DFT results

[r²SCAN+rVV10] polar orthorhombic (Pca21) Hf0.5Zr0.5O2 with Sr on 6.25% of the cation sites and compensating vacancies on 3.12% of the O sites, clamped to the polar phase's (001) plane at 0% biaxial strain, in its own lowest orientation, one quasi-random Hf15Zr15Sr2O62 cell: average QTAIM atomic charge of Sr = 1.60 e, average QTAIM atomic charge of Hf = 2.72 e, average QTAIM atomic charge of Zr = 2.68 e, average QTAIM atomic charge of O = -1.36 e